DFT results

Calculations on a (110) slab of Y3Cu4Zn2 (space group C2/m) (thickness t = 11.6 Å) with HSE06 hybrid DFT yield a calculated VBM–CBM gap of 0.00 eV.

With DFT-LDA, we obtain for a (100) slab of BaCaCdAs2 (space group Cmc2_1) (thickness t = 6.6 Å) a valence band maximum below the vacuum level of 3.97 eV.

Calculations on a sheet of Ge4SSe2Te (space group Pm) (number of layers: 3) with rVV10 yield a calculated VBM–CBM gap of 0.79 eV.

With r2SCAN meta-GGA, we obtain for Pd5Au2Ag (space group Pbam) a cell length a of 5.641 angstrom, a b-axis length of 11.29 angstrom and a cell parameter along the c axis of 3.973 angstrom.